DFT results

Task: estimate the r²SCAN result for ordered LaIn1.5Ga0.5 in Pmm2.
Answer: permittivity at 633 nm (ε1) 2.2 and permittivity at 633 nm (ε2) 15

Task: estimate the r²SCAN result for InCu2Tb2 in P4/mbm.
Answer: permittivity at 633 nm (ε1) -2.1 and permittivity at 633 nm (ε2) 15

Q: What does r²SCAN give for La2Pd3GaAs4 in P-4m2?
A: The permittivity at 633 nm (ε1) is 2.5 and the permittivity at 633 nm (ε2) is 17.

Task: estimate the r2SCAN+rVV10 result for Au3La2As3 in P63/mcm.
Answer: permittivity at 633 nm (ε1) 14 and permittivity at 633 nm (ε2) 23

Q: What does r²SCAN give for InCuSm in P-62m?
A: The permittivity at 633 nm (ε1) is 2.4 and the permittivity at 633 nm (ε2) is 17.

Q: What does r²SCAN give for Hf5N4 in R-3m?
A: The permittivity at 633 nm (ε1) is -16 and the permittivity at 633 nm (ε2) is 15.

Q: What does r²SCAN give for Zr7In3 in C2/m?
A: The permittivity at 633 nm (ε1) is -1.4 and the permittivity at 633 nm (ε2) is 21.

Q: What does r²SCAN give for ScFeNiAl in F-43m?
A: The permittivity at 633 nm (ε1) is -3.3 and the permittivity at 633 nm (ε2) is 15.

Q: What does r²SCAN give for ScZr2Ru3 in P-3m1?
A: The permittivity at 633 nm (ε1) is 2.4 and the permittivity at 633 nm (ε2) is 21.

Q: What does r²SCAN give for Ca2Cu3AlSi4 in P-4m2?
A: The permittivity at 633 nm (ε1) is 9.3 and the permittivity at 633 nm (ε2) is 15.

Q: What does r²SCAN give for HfZrB4 in P6/mmm?
A: The permittivity at 633 nm (ε1) is 3.1 and the permittivity at 633 nm (ε2) is 22.

Q: What does r²SCAN give for Zr4Rh3Pd in Pm?
A: The permittivity at 633 nm (ε1) is 4.0 and the permittivity at 633 nm (ε2) is 21.

Q: What does r²SCAN give for Zr2AuGa2 in P4/mbm?
A: The permittivity at 633 nm (ε1) is 7.4 and the permittivity at 633 nm (ε2) is 21.

Q: What does r²SCAN give for PdAu2Sn4 in R-3m?
A: The permittivity at 633 nm (ε1) is -14 and the permittivity at 633 nm (ε2) is 25.

Task: estimate the r²SCAN result for BaAl3Ge3 in Pm-3n.
Answer: permittivity at 633 nm (ε1) 18 and permittivity at 633 nm (ε2) 11

Task: estimate the r²SCAN result for Y2Rh2Al in C2/c.
Answer: permittivity at 633 nm (ε1) -0.61 and permittivity at 633 nm (ε2) 17